DFT results

crystal  symmetry  system  functional  result
GaSe  -  two-dimensional crystal, on the lattice of GaTe  HSE06  computed minimum direct band gap 1.288 eV
As3Cd6Sb  R-3m, No. 166  -  PBE  DOS near EF (about ±0.2 eV) 0.249 states/eV per atom